formula & case & functional & remark & TS energy shift, covered minus clean surface, gas-referenced [eV] \\
\hline
NbI$_{5}$* + H* → NbI$_{4}$* + HI* at the Si-terminated (10-12) facet of NbSi$_{2}$ with 9.8 H per nm² already preadsorbed & A = 1.53 nm² & optB88-vdW//rev-vdW-DF2 & the same calculation in rev-vdW-DF2 missed its lab check on clean surfaces' barriers; the barrier may be too high, as the path starts above the reactants' lowest state; the surface itself rearranges; the layer rearranges into a higher form than its reference, and a lower one may exist & 1.71 \\
the reaction Rh(CH2CHCH2)3* + H* → Rh(CH2CHCH2)2* + CH3CHCH2* on Rh(211) precovered with 11.2 H per nm² & 1.78 nm² cell & RPBE//rev-vdW-DF2 & a lower path, on which other bonds change too, may exist; the clean surface's value is doubtful; the barrier may be too low, as DFT didn't follow the whole path; the clean surface's cell may differ in width; it binds differently on the clean surface & 1.54 \\
the reaction Cu(Me-amd)* → Cu* + Me-amd* on Al-terminated θ-CuAl2(001) precovered with 16.4 H per nm² & 1.46 nm² cell, Me-amd: N,N'-dimethylacetamidinate & RPBE//rev-vdW-DF2 & the saddle has no imaginary mode on a rigid slab; the surface itself rearranges; the layer rearranges into a higher form than its reference, and a lower one may exist; the search may have missed a lower arrangement of the layer; may include a further rebuilding of the surface; the clean surface was searched harder than the layer & 0.61 \\
reaction Ru(dmbd)(CO)3* → Ru(CH3C(CH2)C(CH2)CH2)(CO)3* + H* on Al-terminated RuAl(100) precovered with 22.3 Ru per nm² & 1.61 nm² cell, dmbd: 2,3-dimethylbutadiene & r2SCAN+rVV10//rev-vdW-DF2 & the same calculation in rev-vdW-DF2 missed its lab check on clean surfaces' barriers; may include the slab's own magnetism; the search may have missed a lower arrangement of the layer; it binds differently on the clean surface & -4.71 \\
the reaction (CH3)3CNH2* → CH3C(CH2)(CH3)NH2* + H* on Ir(111) precovered with 3.1 acac per nm² & 1.61 nm² cell, acac: acetylacetonate & rev-vdW-DF2 & this method missed its lab check on clean surfaces' barriers; the layer has a lower arrangement that the search missed; the layer rearranges into a higher form than its reference, and a lower one may exist; the search may have missed a lower arrangement of the layer; the clean surface's cell may differ in width & 1.16 \\
reaction Ru(CH2CHCH2)2(cod)* → Ru(CH2CHCH2)(CH2CCH2)(cod)* + H* on Ru(0001) precovered with 10.1 H per nm² & 1.59 nm² cell, cod: 1,5-cyclooctadiene & rev-vdW-DF2 & this method missed its lab check on clean surfaces' barriers; the search may have missed a lower arrangement of the layer; it binds differently on the clean surface & 0.71 \\
H$_{2}$O$_{2}$* → OOH* + H* on acac-precovered Mo(110) (2.3 acac/nm²) & 1.75 nm² cell, acac: acetylacetonate & r2SCAN+rVV10//rev-vdW-DF2 & the same calculation in rev-vdW-DF2 missed its lab check on clean surfaces' barriers; the layer has a lower arrangement that the search missed; only an estimate, as no saddle converged; a reactant or product has no intact minimum; the clean surface's cell may differ in width; the clean surface's value is doubtful & 0.46 \\
reaction Si2Cl6* → 2 SiCl3* on Si-terminated IrSi(011) (axes b < a < c) precovered with 3.8 PF3 per nm² & A = 1.57 nm² & RPBE//rev-vdW-DF2 & only an estimate, as no saddle converged; the clean surface's value is doubtful; it binds differently on the clean surface & 3.47 \\
bond scission in CH$_{2}$CHCH* giving C$_{2}$H$_{2}$* and CH$_{2}$* on the Si-terminated (111) facet of NiSi$_{2}$ bearing 15.6 Si adatoms per nm² & A = 1.15 nm² & rev-vdW-DF2 & this method missed its lab check on clean surfaces' barriers; the barrier may be too high, as the path starts above the reactants' lowest state; the surface itself rearranges & -0.11 \\
the reaction Ti(CH3)2Cp2* → Ti(CH3)2(Cp)* + (Cp)* on Si-terminated C54-TiSi2(111) precovered with 7.7 CH3 per nm² & 1.82 nm² cell & rev-vdW-DF2 & this method missed its lab check on clean surfaces' barriers; the surface itself rearranges; only an estimate, as no saddle converged; it binds differently on the clean surface & 1.78 \\
SiH$_{3}$Cl* → SiH$_{2}$Cl* + H* on Cl-precovered, Si-terminated CoSi$_{2}$(111) (9.9 Cl/nm²) & A = 1.12 nm² & RPBE//rev-vdW-DF2 & the layer has a lower arrangement that the search missed; the surface itself rearranges; the layer rearranges into a higher form than its reference, and a lower one may exist; may include a further rebuilding of the surface; DFT didn't follow the whole path; the clean surface's value is doubtful & 1.77 \\
the reaction Al(CH3)2Cl* → Al(CH3)Cl* + CH3* on Al/Ni-terminated NiAl(110) precovered with 2.4 dmap per nm² & 1.64 nm² cell, dmap: 1-dimethylamino-2-propoxide & RPBE//rev-vdW-DF2 & the layer has a lower arrangement that the search missed; the barrier may be too high, as the path starts above the reactants' lowest state; the layer rearranges into a higher form than its reference, and a lower one may exist; the clean surface's cell may differ in width & 0.61 \\